Within PBE, Co3S4 (Fd-3m) is found to have a net magnetic moment μ of 0.0 μ_B/atom. Within r²SCAN, Ba3TaSe5 (P6_3/mcm) is found to have a net magnetic moment μ of 0.1 μ_B/atom. UBr2Cl (P2_1/m) was studied in r²SCAN+rVV10 (remark: the magnetic order is undecided), where its net magnetic moment μ equals 0.8 μ_B/atom. Within r²SCAN+rVV10, Br2O3 (P1) is found to have a net magnetic moment μ of 0.0 μ_B/atom. TaOsIr (P63/mmc) was studied in r²SCAN, where its net magnetic moment μ equals 0.0 μ_B/atom. Within r²SCAN+U, AgNi3O4 (Cmmm) is found to have a net magnetic moment μ of 0.0 μ_B/atom. Within r²SCAN, Pd2CuGa6 (P-3m1) is found to have a net magnetic moment μ of 0.0 μ_B/atom. Ba2ZnF6 (I4/mmm) was studied in r²SCAN0, where its net magnetic moment μ equals 0.0 μ_B/atom.